Simulation summary

formula & space group & theory & energy difference ΔE (non-polar reference minus polar structure) [meV atom⁻¹] \\
\hline
hexagonal Na$_{3}$Ca$_{3}$AlSb$_{4}$ & No. 186 & r2SCAN+rVV10 & 56.5 \\
monoclinic SeS & No. 5 & r2SCAN+rVV10 & 130 \\
BaGaSnH & P3m1 & r2SCAN & 120 \\
La3AsS6 & Cmc21 & r2SCAN+rVV10 & 168 \\
orthorhombic Ag$_{2}$SnSe$_{2}$S & No. 36 & r2SCAN+rVV10 & 86.3 \\
tetragonal BaSn$_{2}$P$_{2}$ & No. 105 & r2SCAN+rVV10 & 111 \\
orthorhombic SrMg$_{2}$CrN$_{4}$ & No. 31 & r2SCAN & 257 \\
orthorhombic AgPtAsS$_{2}$ & No. 36 & r2SCAN & 312 \\
monoclinic NiZr$_{2}$S$_{4}$ & No. 8 & r2SCAN & 188 \\
tetragonal IrTaO$_{4}$ & No. 109 & r2SCAN & 603 \\
orthorhombic Ag$_{3}$PS$_{4}$ & No. 31 & r2SCAN & 277 \\
orthorhombic Cd$_{4}$Te$_{3}$S & No. 31 & r2SCAN+rVV10 & 128 \\